First-principles data

Rb2TlGaSn4 (Cc), temperature: 600, bands: hse06, carriers: holes, doping: 19 | phonons at Γ and the response to a field (r2SCAN) | zero-frequency dielectric constant ε(0) given to AMSET 32.9 | effective polar optical phonon energy ħω_po 7 meV
MgCd2ZnSb4 (Pc), temperature: 600, bands: hse06, carriers: holes, doping: 19 | phonons at Γ and the response to a field (r2SCAN) | zero-frequency dielectric constant ε(0) given to AMSET 26.1 | effective polar optical phonon energy ħω_po 13 meV
ZrIBr (Pnnm), temperature: 900, bands: hse06, carriers: holes, doping: 19 | phonons at Γ and the response to a field (r2SCAN) | zero-frequency dielectric constant ε(0) given to AMSET 10.1 | effective polar optical phonon energy ħω_po 28 meV
Te7S2 (C2), temperature: 300, bands: hse06, carriers: holes, doping: 19 | phonons at Γ and the response to a field (r2SCAN+rVV10) | zero-frequency dielectric constant ε(0) given to AMSET 25.1 | effective polar optical phonon energy ħω_po 13 meV
PbSn2GeTe4 (Pm) | phonons at Γ and the response to a field (r2SCAN+rVV10) | zero-frequency dielectric constant ε(0) given to AMSET 39.5 | effective polar optical phonon energy ħω_po 13 meV
magnesium mercury telluride Mg2HgTe3 (Fdd2), temperature: 900, bands: hse06, carriers: holes, doping: 19 | phonons at Γ and the response to a field (r2SCAN) | zero-frequency dielectric constant ε(0) given to AMSET 10.8 | effective polar optical phonon energy ħω_po 16 meV
zinc iridium selenide ZnIr2Se4 (Fd-3m), temperature: 600, bands: hse06, carriers: electrons, doping: 19 | phonons at Γ and the response to a field (r2SCAN+rVV10) | zero-frequency dielectric constant ε(0) given to AMSET 13.4 | effective polar optical phonon energy ħω_po 18 meV
MgSb2Te2Se2 (R-3m), temperature: 300, bands: hse06, carriers: electrons, doping: 19 | phonons at Γ and the response to a field (r2SCAN+rVV10) | zero-frequency dielectric constant ε(0) given to AMSET 68.1 | effective polar optical phonon energy ħω_po 21 meV
calcium cadmium antimonide CaCd2Sb2 (P-3m1), temperature: 600, bands: hse06, carriers: holes, doping: 19 | phonons at Γ and the response to a field (r2SCAN+rVV10) | zero-frequency dielectric constant ε(0) given to AMSET 21.9 | effective polar optical phonon energy ħω_po 22 meV
ordered PbSe0.5S0.5 (R-3m), temperature: 900, bands: hse06, carriers: holes, doping: 19 | phonons at Γ and the response to a field (r2SCAN+rVV10) | zero-frequency dielectric constant ε(0) given to AMSET 206.3 | effective polar optical phonon energy ħω_po 23 meV
GaSiO2N (C2/m), temperature: 300, bands: hse06, carriers: electrons, doping: 19 | phonons at Γ and the response to a field (r2SCAN) | zero-frequency dielectric constant ε(0) given to AMSET 10.1 | effective polar optical phonon energy ħω_po 89 meV
MgSb2Te4 (R-3m), temperature: 300, bands: hse06, carriers: electrons, doping: 19 | phonons at Γ and the response to a field (r2SCAN+rVV10) | zero-frequency dielectric constant ε(0) given to AMSET 58.0 | effective polar optical phonon energy ħω_po 20 meV
K-Ga-Al-Sn compound K2GaAlSn4 (P21), temperature: 900, bands: hse06, carriers: electrons, doping: 19 | phonons at Γ and the response to a field (r2SCAN) | zero-frequency dielectric constant ε(0) given to AMSET 20.6 | effective polar optical phonon energy ħω_po 9 meV
strontium zinc antimonide SrZn2Sb2 (Pnma), temperature: 300, carriers: electrons, doping: 19 | phonons at Γ and the response to a field (r2SCAN+rVV10) | zero-frequency dielectric constant ε(0) given to AMSET 25.6 | effective polar optical phonon energy ħω_po 16 meV
copper gold oxide CuAu3O6 (P1), temperature: 900, bands: hse06, carriers: electrons, doping: 19 | phonons at Γ and the response to a field (r2SCAN) | zero-frequency dielectric constant ε(0) given to AMSET 10.8 | effective polar optical phonon energy ħω_po 64 meV
Cd2ZnAsI3 (Pm) | phonons at Γ and the response to a field (r2SCAN+rVV10) | zero-frequency dielectric constant ε(0) given to AMSET 9.0 | effective polar optical phonon energy ħω_po 13 meV
copper tantalum telluride Cu3TaTe4 (P-43m), temperature: 300, bands: hse06, carriers: holes, doping: 19 | phonons at Γ and the response to a field (r2SCAN+rVV10) | zero-frequency dielectric constant ε(0) given to AMSET 9.2 | effective polar optical phonon energy ħω_po 17 meV
lead tin selenide PbSnSe2 (P21/c), temperature: 600, bands: hse06, carriers: electrons, doping: 19 | phonons at Γ and the response to a field (r2SCAN+rVV10) | zero-frequency dielectric constant ε(0) given to AMSET 38.3 | effective polar optical phonon energy ħω_po 18 meV
cesium gallium phosphide CsGaP2 (P21), temperature: 900, bands: hse06, carriers: holes, doping: 19 | phonons at Γ and the response to a field (r2SCAN) | zero-frequency dielectric constant ε(0) given to AMSET 9.4 | effective polar optical phonon energy ħω_po 18 meV
cadmium gold gallium telluride Cd2AuGaTe4 (I-4), temperature: 600, bands: hse06, carriers: holes, doping: 19 | phonons at Γ and the response to a field (r2SCAN+rVV10) | zero-frequency dielectric constant ε(0) given to AMSET 14.4 | effective polar optical phonon energy ħω_po 14 meV
Rb2CdZn2Sn2Sb6 (I-42m), temperature: 600, bands: hse06, carriers: holes, doping: 19 | phonons at Γ and the response to a field (r2SCAN) | zero-frequency dielectric constant ε(0) given to AMSET 24.6 | effective polar optical phonon energy ħω_po 12 meV
NaAgIn2Se4 (R-3m), temperature: 600, bands: hse06, carriers: holes, doping: 19 | phonons at Γ and the response to a field (r2SCAN) | zero-frequency dielectric constant ε(0) given to AMSET 22.2 | effective polar optical phonon energy ħω_po 23 meV
Ag3Au3Ge4Si6P12 (R3m), temperature: 900, bands: hse06, carriers: holes, doping: 19 | phonons at Γ and the response to a field (r2SCAN) | zero-frequency dielectric constant ε(0) given to AMSET 20.8 | effective polar optical phonon energy ħω_po 16 meV
NaPb4LaSe6 (I41/amd), temperature: 600, bands: hse06, carriers: holes, doping: 19 | phonons at Γ and the response to a field (r2SCAN) | zero-frequency dielectric constant ε(0) given to AMSET 77.1 | effective polar optical phonon energy ħω_po 18 meV
BaZn2N2 (I41/amd), temperature: 600, bands: hse06, carriers: holes, doping: 19 | phonons at Γ and the response to a field (r2SCAN) | zero-frequency dielectric constant ε(0) given to AMSET 16.5 | effective polar optical phonon energy ħω_po 28 meV
2H-GaSb, temperature: 900, carriers: electrons, doping: 19 | r²SCAN | zero-frequency dielectric constant ε(0) given to AMSET 15.4 | effective polar optical phonon energy ħω_po 29 meV | longitudinal elastic constant supplied to AMSET 99 GPa
sodium gold phosphide Na2AuP (Cmcm), temperature: 600, bands: hse06, carriers: electrons, doping: 19 | phonons at Γ and the response to a field (r2SCAN) | zero-frequency dielectric constant ε(0) given to AMSET 21.7 | effective polar optical phonon energy ħω_po 23 meV
SnSb2Te4 (P63mc), temperature: 600, bands: hse06, carriers: holes, doping: 19 | phonons at Γ and the response to a field (r2SCAN+rVV10) | zero-frequency dielectric constant ε(0) given to AMSET 208.4 | effective polar optical phonon energy ħω_po 17 meV
barium yttrium silver sulfide Ba2YAg5S6 (C2/m) | phonons at Γ and the response to a field (r2SCAN) | zero-frequency dielectric constant ε(0) given to AMSET 14.4 | effective polar optical phonon energy ħω_po 28 meV
potassium tin antimonide KSnSb (P63mc), temperature: 600, carriers: electrons, doping: 19 | phonons at Γ and the response to a field (r2SCAN+rVV10) | zero-frequency dielectric constant ε(0) given to AMSET 11.9 | effective polar optical phonon energy ħω_po 17 meV
Ca-Pb compound Ca2Pb (Pnma), temperature: 600, bands: hse06, carriers: electrons, doping: 19 | phonons at Γ and the response to a field (r2SCAN) | zero-frequency dielectric constant ε(0) given to AMSET 25.5 | effective polar optical phonon energy ħω_po 17 meV
Cu2AuTaTe4 (P-42m), temperature: 600, bands: hse06, carriers: electrons, doping: 19 | phonons at Γ and the response to a field (r2SCAN) | zero-frequency dielectric constant ε(0) given to AMSET 9.2 | effective polar optical phonon energy ħω_po 13 meV